a Si vacancy with added 2 H near the interface of HfO2/SiO2 on Si0.75Ge0.25(001) strained to Si, 3.1 Å into the Si0.75Ge0.25 from interface 1, the upper (001) face of Si0.75Ge0.25 against SiO2
functional: HSE06
remark: one site in one model; the defect moves or rebonds away from this site; an unsure charge correction; not checked against measurements
binding energy (positive if bound) relative to 2 separate atoms of interstitial H 6.6 Å into the Si0.75Ge0.25 (Fermi level at the VBM of Si0.75Ge0.25): 1.83 eV
binding energy (positive if bound) relative to 2 separate atoms of interstitial H 6.6 Å into the Si0.75Ge0.25 (Fermi level at mid-gap of Si0.75Ge0.25): 0.92 eV
binding energy (positive if bound) relative to 2 separate atoms of interstitial H 6.6 Å into the Si0.75Ge0.25 (Fermi level at the CBM of Si0.75Ge0.25): -1.46 eV